{"formula": "W3Mo", "sg": "Cmmm", "xc": "DFT-HSE06", "computed band gap [eV]": 0.0}
{"formula": "Tl2TeS4", "sg": "I4/m", "xc": "DFT-r2SCAN", "effective mass of electrons [mₑ]": 0.37}
{"formula": "FrRb3Se2", "sg": "P-4m2", "xc": "r2SCAN+rVV10", "cell volume per atom [Å³ per atom]": 45}
{"formula": "Ba4Pd4Te3Se", "sg": "Imm2", "case": "+1% biaxial strain in the (010) plane", "xc": "PET-OMat-S (machine-learned potential)", "strain energy [meV atom⁻¹]": 2.227, "mean biaxial stress (tension positive) [GPa]": 1.211}
{"formula": "MoPt2Zn", "sg": "P4/mmm", "case": "on the lattice of MoRh2Zn", "xc": "DFT-HSE06", "computed band gap [eV]": 0.0}
{"formula": "TiNbMoCu5", "sg": "P4/mmm", "xc": "DFT-PBEsol", "incompressibility [GPa]": 180}
{"formula": "V3Zn6Al2Ga", "sg": "C2/m", "xc": "BEEF-vdW", "density of states N(E) averaged over approximately EF ± 0.4 eV [states/eV per atom]": 0.427}
{"formula": "VB3", "sg": "R-3m", "xc": "PBEsol+DMFT", "maximum dynamically screened moment of a d shell in the paramagnetic state [μB]": 0.101, "largest equal-time local magnetic moment of any d shell [μB]": 1.742, "m*/m_band": 1.101}
{"formula": "Al2LaZn3", "sg": "P6/mmm", "xc": "DFT (LDA)", "enthalpy of formation [eV/atom]": -0.3}
{"formula": "ilmenite-type MnIrO3", "xc": "vdW-DF-cx", "remark": "not the ground state", "total magnetic moment per atom [μ_B/atom]": 0.0}
{"formula": "BaMg3La2", "sg": "P4/mmm", "xc": "DFT-r2SCAN", "cell volume per atom [Å³ per atom]": 35}
{"formula": "BaLuO6Br", "sg": "P312", "xc": "TASK", "effective mass of electrons [mₑ]": 1.05}